Computed values

formula, case, method, remark, initial-state ΔBE(Zn 1s) vs. the Zn mean in the defect-free film [eV], initial-state ΔBE(Zn 1s) vs. the same atom without the defect [eV]
amorphous indium gallium zinc oxide with an atomic ratio of In:Ga:Zn = 4:2:3, "Zn atom (neighbours O at 2.00, 2.02, 2.03 and 2.47 Å; H at 1.66 Å; nearest metal Zn at 3.00 Å; 1.66 Å from the defect) at interstitial H (charge -1; as H on metal; nearest metals Zn at 1.7 Å, In at 2.0 Å, Zn at 2.4 Å, Ga at 3.2 Å and In at 3.2 Å)", DFT-r2SCAN, "not checked against measurements; a learned potential made the glass; usually not the lowest form at this charge; without the cell's charged background, about 0.2 eV higher per unit of positive charge; with the core hole its sign may differ", 0.07, -0.23
amorphous In-Zn-O with In:Zn = 1:5, "Zn atom (bonded to 4 O; 3.79 Å from the defect) at an O vacancy (charge +2; the missing O was bonded to 4 Zn; nearest metals Zn at 2.0 Å, Zn at 2.4 Å, Zn at 2.4 Å, Zn at 2.5 Å and Zn at 3.2 Å)", DFT-r2SCAN, "not checked against measurements; a learned potential made the glass; includes a lasting rearrangement of the glass; without the cell's charged background, about 0.2 eV higher per unit of positive charge; with the core hole its sign may differ", 0.27, 0.23